First-principles data

## zirconium diboride [P-3m1, trigonal], yttrium incorporated on the zirconium sublattice, 1 of 18 replaced
HSE06 results
density of states within about 0.4 eV of the Fermi energy: 0.062 states/eV per atom

## GaPdRuHf(100) slab [I-4m2, tetragonal], 6.3 Å thick layer
HSE06 results
density of states within about 0.2 eV of the Fermi energy: 0.506 states/eV per atom

## rock-salt cadmium(II) oxide, lutetium incorporated on the cadmium sublattice, with 12.5% lutetium
r2SCAN+rVV10 results
density of states within about 0.4 eV of the Fermi energy: 0.076 states/eV per atom

## GaAuSe2 [Pna21, orthorhombic]
PBEsol results
lowest zone-center optical phonon frequency (negative if imaginary): 10.90 1/cm

## Cu2Pd2Ba3 [C2/m, monoclinic]
PET-OMat-S (machine-learned potential) results
atomic volume: 29.0 Å³ per atom

## Au3TaSeS3 [R3m]
HSE06 results
elastic-constant Debye temperature TD: 176.3 K

## wurtzite indium(III) arsenide [P63mc, hexagonal], silicon incorporated on the arsenic sublattice, with 12.5% silicon
PBEsol results
computed gap between the highest occupied and lowest unoccupied levels: 0.000 eV

## Ga2Ta4N [Pbam, orthorhombic]
r2SCAN+SOC results
density of states within about 0.4 eV of the Fermi energy: 0.351 states/eV per atom